{"compound": "O-phase AlNbTi2", "method": "DFT (r2SCAN)", "theoretical VBM–CBM gap [eV]": 0.00}
{"compound": "Cu2BaP4", "space_group": "Fddd, No. 70", "method": "DFT (r2SCAN)", "formation enthalpy [eV/atom]": -0.58}
{"compound": "LiAgC2O6", "space_group": "P-1, No. 2", "method": "hybrid DFT (HSE06)", "theoretical minimum direct band gap [eV]": 1.73}
{"compound": "zinc orthoperiodate", "space_group": "R-3, No. 148", "method": "DFT (r2SCAN)", "ρ_calc [g/cc]": 6.32, "cohesive energy [eV/atom]": 3.29}